DFT results

| Formula | Space group | Method | Mass-specific isochoric heat capacity at 298 K [J/g·K] |
|---|---|---|---|
| RbEu2Br5 | No. 140 | r2SCAN+rVV10 | 0.249 |
| KNdPdO3 | No. 12 | DFT (r2SCAN) | 0.376 |
| Cs2NaScP2 | No. 72 | r2SCAN+rVV10 | 0.356 |
| C8H10N4O2 | No. 14 | r2SCAN+rVV10 | 1.15 |
| LuSBr | No. 59 | r2SCAN+rVV10 | 0.246 |
| Sr3Ga2Sb4 | No. 15 | r2SCAN+rVV10 | 0.245 |
| ErVO4 | No. 141 | DFT (r2SCAN) | 0.392 |
| SrMg14FeO16 | No. 47 | r2SCAN+U | 0.833 |